At the HSE06 level, BiSbS3 (Pnma) shows a calculated band gap of 1.7 eV. At the HSE06 level, Na3VO3S (R3c) shows a calculated band gap of 4.4 eV. At the HSEsol level, LiBaSb (I4_1md) shows a calculated band gap of 1.4 eV. According to HSE06, ordered TiSe0.5S2.5 (Pm) has a calculated band gap of 1.1 eV. According to r2SCAN+U, trilayer nickelate La438 has a calculated band gap of 1.0 eV. According to HSE06, BaAu2O4 (Cmmm) has a calculated band gap of 3.1 eV. At the r2SCAN+U level, BeNi2OF4 (I4_1/amd) shows a calculated band gap of 3.1 eV. At the r2SCAN level, NaAlSiO4 (P-6) shows a calculated band gap of 5.8 eV.